Calculated properties

With DFT-r2SCAN, we obtain for Tl2CaO4 (space group Cmcm) a theoretical density of 8.78 g cm⁻³, an energy above the lowest-energy combination of other phases of -1 meV per atom and a cohesive energy per atom of 4.01 eV atom⁻¹.

With PBEsol+DMFT at 600 K with a fixed double counting, we obtain for Mn4C3N (space group #215) (double counting: fixed, bands: pbesol, kelvin: 600) a magnetic-ion character at the poorer band edge in DMFT, set to 0 if gapless or if a wide band determines the gap of 0.00 % and a mean persistent Mn moment (DMFT) of 1.37 μB.

Calculations on the Tc3Ca2O8 (31-1) surface (space group #12) with DFT-r2SCAN yield an E_vac − E_VBM of 4.60 eV.

With r²SCAN+D4, we obtain for Y2Sb6Si2B9N9Te6 (space group P3) a K0 of 46 GPa.